Calculated properties

Q: What does LDA give for zirconium tin sulfide (ZrSnS4) [No. 115] (under uniaxial strain of -3% in the [001] direction)?
A: The calculated band gap Eg is 0.9 eV.